{"formula": "amorphous InGaO_x (In/Ga = 1/5)", "case": "Ga atom (bonded to 5 O; 3.21 Å from the defect) at an O vacancy (charge +2; the missing O was bonded to 3 Ga; nearest metals Ga at 1.8 Å, Ga at 2.0 Å, Ga at 2.3 Å, Ga at 2.5 Å and Ga at 3.2 Å)", "xc": "r2SCAN", "remark": "not checked against measurements; a learned potential made the glass; includes a lasting rearrangement of the glass; without the cell's charged background, about 0.2 eV higher per unit of positive charge; with the core hole its sign may differ", "initial-state Ga 1s binding-energy shift (relative to its element's mean in the defect-free film) [eV]": 0.52, "initial-state Ga 1s binding-energy shift (relative to the same atom without the defect) [eV]": 0.21}
{"formula": "amorphous InGaO_x (In/Ga = 1/2)", "case": "Ga atom (neighbours O at 1.93, 1.96, 2.04 and 2.08 Å; H at 1.57 Å; nearest metal Ga at 2.98 Å; 1.57 Å from the defect) at an O vacancy holding two H (charge +2; as one H on metal and a hydroxyl; the missing O was bonded to 3 Ga; nearest metals Ga at 1.8 Å, Ga at 2.3 Å, Ga at 2.7 Å, Ga at 3.0 Å and Ga at 3.0 Å)", "xc": "r2SCAN", "remark": "not checked against measurements; a learned potential made the glass; without the cell's charged background, about 0.2 eV higher per unit of positive charge; with the core hole its sign may differ", "initial-state Ga 1s binding-energy shift (relative to its element's mean in the defect-free film) [eV]": 0.50, "initial-state Ga 1s binding-energy shift (relative to the same atom without the defect) [eV]": 0.39}
{"formula": "Ga2O3 (amorphous)", "case": "Ga atom (bonded to 5 O; 3.50 Å from the defect) at an O vacancy holding two H (charge +2; as one H on metal and a hydroxyl; the missing O was bonded to 3 Ga; nearest metals Ga at 1.7 Å, Ga at 2.1 Å, Ga at 2.9 Å, Ga at 3.3 Å and Ga at 3.4 Å)", "xc": "r2SCAN", "remark": "not checked against measurements; a learned potential made the glass; without the cell's charged background, about 0.2 eV higher per unit of positive charge; with the core hole its sign may differ", "initial-state Ga 1s binding-energy shift (relative to its element's mean in the defect-free film) [eV]": -0.14, "initial-state Ga 1s binding-energy shift (relative to the same atom without the defect) [eV]": 0.11}
{"formula": "amorphous Ga-Zn oxide (Ga:Zn = 2:1)", "case": "Ga atom (neighbours O at 1.81, 1.86 and 1.86 Å; H at 1.69 Å; nearest metal Ga at 3.01 Å; 1.69 Å from the defect) at an O vacancy holding one H (charge +1; as H on metal; the missing O was bonded to 3 Ga; nearest metals Ga at 1.8 Å, Ga at 1.9 Å, Ga at 2.8 Å, Ga at 3.5 Å and Ga at 3.7 Å)", "xc": "r2SCAN", "remark": "not checked against measurements; a learned potential made the glass; includes a lasting rearrangement of the glass; without the cell's charged background, about 0.2 eV higher per unit of positive charge; with the core hole its sign may differ", "initial-state Ga 1s binding-energy shift (relative to its element's mean in the defect-free film) [eV]": 0.82, "initial-state Ga 1s binding-energy shift (relative to the same atom without the defect) [eV]": 0.38}